{"formula": "pristine Ge(100) in the p(2×2) asymmetric-dimer structure", "case": "recoil ejection of Ge from the surface, one run with a 11.08 eV kick on the outermost Ge, bonded to the surface by 3 Ge-Ge bonds, 50° from the outward normal at a random open azimuth, 1.28 nm² surface cell at 0 K", "xc": "r²SCAN molecular dynamics", "E_kin,⊥ of the Ge atom at 158.71 fs [eV]": 0.73, "E_kin,⊥ of the Ge atom at 201.64 fs [eV]": 0.38}